Compound; Symmetry; Method; Result
Zr₂SiAsTe₂; P-4m2; r2SCAN+rVV10; DOS at the Fermi level 0.23 per eV per atom
La4AuGa3; Pmm2; r²SCAN; "distance between nearest gallium atoms 2.67 angstrom; distance between the nearest gold and gallium atoms 2.77 angstrom; distance between the nearest lanthanum and gold atoms 3.22 angstrom; distance between the nearest lanthanum and gallium atoms 3.22 angstrom"
La8P3SeS4; R-3m; r2SCAN+rVV10; "⟨V_Bader⟩(La) 22.6 Å3; ⟨V_Bader⟩(P) 31.6 Å3; ⟨V_Bader⟩(Se) 31.8 Å3; ⟨V_Bader⟩(S) 29.2 Å3"
Fe₂TcI₈; C2/m; r2SCAN+U+rVV10; "Fe spin moment magnitude (with SOC) 3.51 μB; Tc spin moment magnitude (with SOC) 2.30 μB"
Rb₃Ba₂NpTe₆; C2/m; r2SCAN+rVV10; calculated E_gap 0.33 eV
FeI₃Cl₄; Imm2; r2SCAN+U+rVV10 shifted to the HSE06 gap; "calculated blueshift of the absorption onset from the bandgap 0.45 eV; photon energy hν at the 10 per micron onset of direct absorption 2.73 eV; α_dir(589 nm) 0.060 per μm; η_max of an ideal 0.5 μm thick solar cell (direct transitions only) 13.6 %"
CrZrSbO₆; P4₂nm; r2SCAN+U; "logarithmic volume derivative of the magnetic moment 0.20; hydrostatic bulk modulus 211 GPa"
La₆Ir₃In; P2₁/m; r²SCAN; "plasma energy ħω_p 1.58 eV; rms band velocity at the Fermi level 2.22 ×10⁵ m/s; electrical resistivity times electron MFP 47.9 ×10⁻¹⁶ Ω m²; minimum unscreened plasma frequency 1.34 eV; highest plasma frequency ω_p in any direction 1.82 eV; resistivity–mean free path product along the best axis 37.7 ×10⁻¹⁶ Ω m²"